First-principles data

antifluorite Mg$_{2}$Si was studied in MS2, where its formation energy equals -0.15 eV atom⁻¹. In experiments on Mg2Si (Fm-3m), the formation enthalpy is -63.59 kJ/mol, or -0.2197 eV/atom (cubic). ScCl3 [R-3] was studied in B3LYP (remark: it relaxed far from the starting structure), where its formation energy equals -2.40 eV atom⁻¹. In the lab, it shows a formation enthalpy of -220.8 kcal/mol (298 K). Within HSE06+D3, HgGdCsSe$_{3}$ [Cmcm] is found to have a formation energy of -1.45 eV atom⁻¹. thenardite (Na$_{2}$SO$_{4}$) [Fddd] was studied in HSEsol, where its formation energy equals -1.96 eV atom⁻¹. Experiment gives it a formation enthalpy of -1387.1 kJ/mol (298.15 K). Au$_{2}$Tm [I4/mmm] was studied in HSE06 hybrid DFT, where its formation energy equals -0.91 eV atom⁻¹. YCd$_{4}$O$_{10}$B$_{3}$ [Cm] was studied in PBE0, where its formation energy equals -2.12 eV atom⁻¹. Within r2SCAN+D3, ZrSrO$_{3}$ [Pnma] is found to have a formation energy of -3.64 eV atom⁻¹. Experiment gives it a formation enthalpy of -1778.2 kJ/mol (298 K). AgAlTe2 [I-42d] was studied in HSE06, corrected for spin-orbit coupling, where its formation energy equals -0.49 eV atom⁻¹.